GdSb2O4Cl in P4/mmm; r²SCAN; mean electron mass: 0.30 m_e